| Formula | Symmetry | Functional | V/N [A^3/atom] |
|---|---|---|---|
| orthorhombic AlGaAsSb | Pmm2 | DFT-PBE | 27 |
| tetragonal Cu2BiPS2 | I4/mmm | MACE-MPA-0 (machine-learned potential) | 22 |